Computed values

- Bi2Al4O9(010) [Pbam]/Cu3NbS4(110) [P-43m]: r²SCAN+rVV10 shortest distance across 1.88 Å
- ScPd3(110) [Pm-3m]/Si3Ge(112) [P-4m2] [diamond structure (110)]: r²SCAN+rVV10 shortest distance across 2.28 Å, interface dipole -0.54 eV
- VH2(110) [Fm-3m]/Ba2ZnN2(110) [I4/mmm]: r²SCAN+rVV10 shortest distance across 1.74 Å, interface dipole 1.99 eV
- P4/mcc TaTe4(100) on P21/c Ba3As14(001): r²SCAN+rVV10 shortest distance across 2.83 Å, interface dipole 0.16 eV
- P63/mmc Mo2GaC(0001) on R-3m Th3N4(0001): r²SCAN+rVV10 shortest distance across 2.09 Å, interface dipole 1.86 eV
- IrGe(001) [Pnma]/Ba4Sb2O(001) [I4/mmm]: r²SCAN+rVV10 shortest distance across 2.83 Å, interface dipole 2.06 eV
- PtGe(001) [Pnma]/Ge(100) [Fd-3m]: r²SCAN+rVV10 shortest distance across 2.40 Å, interface dipole 0.16 eV
- Pnma HfSi(110) on P213 FeSi(110): r²SCAN+rVV10 shortest distance across 2.24 Å, interface dipole -1.20 eV
- Fd-3m LaPt2(111) on P63/mmc GaSe(0001): r²SCAN+rVV10 shortest distance across 2.45 Å, interface dipole -1.76 eV
- Fm-3m ZrC(100) on P4/nmm PrOCl(001): r²SCAN+rVV10 shortest distance across 3.01 Å, interface dipole 0.32 eV
- Fd-3m C(111) on P212121 KAs(001): r²SCAN+rVV10 shortest distance across 2.01 Å
- Nb2AlC(10-10) [P63/mmc]/Ag2GeS3(100) [Cmc21]: r²SCAN+rVV10 shortest distance across 2.28 Å, interface dipole -0.90 eV
- Fm-3m Ir2P(100) on F-43m AlSb(100): r²SCAN+rVV10 shortest distance across 2.40 Å, interface dipole 0.59 eV
- HfGe2(010) [Cmcm]/Sr2B2O5(001) [P21/c]: r²SCAN+rVV10 shortest distance across 2.16 Å, interface dipole 2.76 eV
- TaP(101) [I41md]/As2Te3(100) [C2/m]: r²SCAN+rVV10 shortest distance across 2.27 Å, interface dipole -0.14 eV
- Ir(100) [Fm-3m]/Ba2PbO4(001) [I4/mmm]: r²SCAN+rVV10 shortest distance across 2.04 Å, interface dipole 3.53 eV
- ZrSiSe(001) [P4/nmm]/Bi12SiO20(100) [I23]: r²SCAN+rVV10 shortest distance across 2.23 Å, interface dipole 0.70 eV
- Bi4Se3(0001) [R-3m]/Bi2TeO6(111) [Cmce]: r²SCAN+rVV10 shortest distance across 2.08 Å, interface dipole -0.13 eV
- Co(0001) [P63/mmc]/RbNdSe2(0001) [R-3m]: r²SCAN+rVV10 shortest distance across 3.31 Å, interface dipole 2.85 eV
- Pt3Ge2(100) [Pnma]/Co2MnSi(111) [Fm-3m]: r²SCAN+rVV10 shortest distance across 2.52 Å
- P6422 TaSi2(0001) on P-4m2 AlInAs2(100) [zincblende (110)]: r²SCAN+rVV10 shortest distance across 2.39 Å, interface dipole -0.40 eV
- Ni3Sn4(001) [C2/m]/CuAlO2(01-12) [R-3m]: r²SCAN+rVV10 shortest distance across 2.09 Å, interface dipole 0.76 eV
- Cmce Bi2TeO6(010) on F-43m AlP(100): r²SCAN+rVV10 shortest distance across 1.82 Å, interface dipole -1.23 eV
- Pd3Te2(010) [Cmcm]/KF(100) [Fm-3m]: r²SCAN+rVV10 shortest distance across 2.49 Å, interface dipole 1.62 eV
- ZrTe2(0001) [P-3m1]/InSe(0001) [P63/mmc]: r²SCAN+rVV10 shortest distance across 3.85 Å, interface dipole -0.05 eV
- Fe2B(001) [I4/mcm]/Sb2Te3(0001) [R-3m]: r²SCAN+rVV10 shortest distance across 2.57 Å, interface dipole 0.26 eV
- Pnma GdAlO3(100) on I-42d SiO2(110): r²SCAN+rVV10 shortest distance across 1.62 Å, interface dipole -3.30 eV
- Al(111) [Fm-3m]/SrBi2O4(100) [C2/m]: r²SCAN+rVV10 shortest distance across 1.84 Å, interface dipole 1.41 eV
- R-3m PtCoO2(0001) on Fm-3m AgCl(111): r²SCAN+rVV10 shortest distance across 2.31 Å, interface dipole 0.03 eV
- R-3m PtCoO2(0001) on Pnma K2SO4(100): r²SCAN+rVV10 shortest distance across 2.16 Å, interface dipole 3.91 eV
- Fm-3m Au(111) on Pmn21 Cu2ZnSiS4(110): r²SCAN+rVV10 shortest distance across 2.52 Å, interface dipole 0.46 eV
- SrAg5(10-10) [P6/mmm]/CuRhO2(01-12) [R-3m]: r²SCAN+rVV10 shortest distance across 2.29 Å, interface dipole -1.73 eV